Computed values

With r2SCAN+U, we obtain for LiCdWF8 (space group I-4) a magnetization M of 0.09 Bohr magnetons per atom.